At the RPBE on rescaled r2SCAN geometries level, the P-S complex formed by replacing two Cu atoms with one P and one S in Cu in Fm3̄m, #225 (108-site cell, d_pair = 4.44 Å, site-to-site distance 4.37 Å, 2 host neighbors in common) (remark: the same calculation in r2SCAN missed its lab check on indium's pairs in Cu and Ag) shows an E_bind (> 0 attractive, < 0 repulsive) of -0.036 eV.